CaPd4Bi2 [P42/mnm] by r2SCAN meta-GGA → lattice constant a 8.143 Å, lattice constant c 4.379 Å
WSeS [P-6m2], neutral antisite W on the S sublattice, 24-atom simulation cell by r2SCAN+rVV10 → mean outward shift of the defect site's first shell of neighbours -0.070 Å, largest shift of a host atom 0.079 Å